Simulation summary

diamond cubic Si (#227), substitutional Ga dopant neighboring a substitutional As dopant (Ga_Si–As_Si), most stable geometry for each charge state by DD-r2SCAN -> isotropic elastic dipole in charge state 0 (positive for lattice expansion) 3.0 eV
CsCl-type NiAl, Y dopant on an Al site (Y_Al) by RPBE (remark: not checked against measurements) -> isotropic elastic dipole (positive for lattice expansion) 14.5 eV